1. oxygen vacancy in TaN(001)/a-HfO₂/TaN(001) stack (+4.8 O/nm²), amorphous HfO₂ region, 3.8 Å away from the last atomic plane of the electrode at interface 2, bonded to 3×Hf, 8.0×10¹³ cm⁻²: HSE06 (remark: one site in one model; includes a wider rearrangement of the stack; only its sign was checked against measurements) change in the barrier to electrons at the gate electrode (positive when the effective work function goes up) -0.23 eV
2. N vacancy in a stack of monoclinic HfO2(010) between TiN(001) electrodes with 3.7 more O per nm², 4.2 Å deep in the electrode from interface 1, site with 6 Ti nearest neighbours, areal density 9.4×10¹³ cm⁻²: LAK (remark: one site in one model; includes a wider rearrangement of the stack; only its sign was checked against measurements) change in the barrier to electrons at the gate electrode (positive when the effective work function goes up) 0.11 eV
3. interstitial H in a stack with an a-HfO₂ dielectric and Pt(111) top and bottom electrodes, distance to the outermost electrode plane 1.9 Å, interface 1, sheet density 9.9×10¹³ cm⁻²: HSE06 (remark: one site in one model; run without spin; only its sign was checked against measurements) change in the barrier to electrons at the gate electrode (positive when the effective work function goes up) -0.19 eV
4. an O vacancy in a stack of amorphous HfO2 between W(110) electrodes, 4.1 Å from the electrode's outer plane at interface 1, in the amorphous HfO2, at a site bonded to 4 Hf, 8.8×10¹³ per cm²: HSE06 (remark: one site in one model; includes a wider rearrangement of the stack; only its sign was checked against measurements) change in the barrier to electrons at the gate electrode (positive when the effective work function goes up) -0.26 eV